First-principles data

According to DD-PBE0 on HSE06 geometries, a substitutional Ca impurity at the Ga site neighboring the Ga self-interstitial in beta-Ga2O3 (space group C2/m) (charge +1, spin 1/2, on the Ga site with 6 O at a mean 2.00 Å, about C1 symmetry, nucleus: O with 3 Ga at 1.84 to 1.94 Å, 2.91 Å from the atom with the most spin) (remark: this charge is never the stable one) has an isotropic ¹⁷O hyperfine coupling a of -90.0 MHz, an axial ¹⁷O hyperfine coupling b (A∥ = a + 2b) of -13.7 MHz, a quadrupole coupling eQVzz/h of ¹⁷O of 6.02 MHz and a net spin on the atom (in its Voronoi cell) of 0.089 electrons.
At the HISS level, an O atom in an interstitial position near the boundary between monoclinic ZrO2(001) and amorphous SiO2 (4.1 Å deep in the amorphous SiO2 measured from interface #1, number of Si bonds 2 for charge 0 e and 2 for charge -2 e) (remark: one site in one model; a metastable level in HSE06; includes a wider rearrangement of the stack; the defect moves or rebonds away from this site; not converged with the cell's size; its depth differs with its charge; the same calculation in HSE06 missed its lab check) shows a transition level above valence band of monoclinic ZrO2 (-1/-2) of 2.70 eV.